| Formula | Case | Functional | Remark | Result |
|---|---|---|---|---|
| bare (100)-oriented silicon surface with asymmetric dimers in a primitive (2×2) pattern | surface Si atom (bonded to 3 Si, and to Mo of the adsorbate; 0.3 Å below the adsorbate-free surface's top heavy atom) beside the adsorbed product of the step MoO2Cl2 → MoO2Cl* + Cl*, θ = 0.85 nm⁻² | HSE06 ΔSCF on r2SCAN+rVV10 geometries | its lab check passed, but had no case like this; the product may have lower forms; less sure, as electrons probably drifted into a level that the hole pulls down | silicon 2p3/2 ionisation energy referred to the adsorbate-free surface's vacuum level after calibration against a single measured line 104.40 eV; ΔBE(Si 2p3/2) vs. the substrate peak 0.10 eV |
| adsorbate-free β-Si3N4(0001) | Si atom (bonded to 3 C and N) of intact adsorbed SiMe3(NMe2), θ = 0.67 nm⁻² | HSE06 ΔSCF on r2SCAN+rVV10 geometries | its lab check passed, but had no case like this; the surface is metastable, as it has a lower form; at best metastable, as a reacted form is lower | silicon 2p3/2 ionisation energy referred to the adsorbate-free surface's vacuum level after calibration against a single measured line 107.05 eV; ΔBE(Si 2p3/2) vs. the substrate peak 0.23 eV |
| a-SiO2 functionalized with OH at 4.1 groups/nm² | surface Si atom (bonded to 3 O, and to O of the adsorbate; 3.5 Å below the adsorbate-free surface's top heavy atom) beside reacted HCHO (inserted into a surface Si-O bond), θ = 0.69 nm⁻² | HSE06 ΔSCF on r2SCAN+rVV10 geometries | its lab check passed, but had no case like this; one small patch, and a learned potential made the glass; the surface is metastable, as it has a lower form; other products may be lower | silicon 2p3/2 ionisation energy referred to the adsorbate-free surface's vacuum level after calibration against a single measured line 108.87 eV; ΔBE(Si 2p3/2) vs. the substrate peak -0.04 eV |
| clean Si-Co-Si trilayer-terminated CoSi2(111) | surface Si atom (bonded to 3 Co and Si, and to N of the adsorbate; 0.1 Å above the adsorbate-free surface's top heavy atom) beside intact adsorbed HfCp(NMe2)3, θ = 0.91 nm⁻² | PBEsol ΔSCF on r2SCAN+rVV10 geometries | its lab check passed, but had no case like this | Si 2p3/2 core-electron binding energy (CEBE) from E_F on a scale anchored to one measured line 99.56 eV; ΔBE(Si 2p3/2) vs. the substrate peak -0.02 eV |